MgCdHgTe3 (C222_1, orthorhombic)
functional: PET-MAD-S 1.6+D3(BJ) (machine-learned potential)
bulk elastic modulus: 40 GPa